compound	system	method	remark	isotropic ¹⁹⁷Au hyperfine coupling a [MHz]	axial ¹⁹⁷Au hyperfine coupling b (A∥ = a + 2b) [MHz]
silicon-I	substitutional Au impurity adjacent to a substitutional Ge impurity (Au_Si–Ge_Si), charge +1, spin 1, about Cs symmetry, nucleus: Au with 3 Si at 2.43 Å and 1 Ge at 2.57 Å, part of the defect and with the most spin	r2SCAN on HSE06 geometries	transition-metal guests' couplings missed their lab check; the ground state is unsure; the orbital term is left out, and may be large	-43.6	-9.21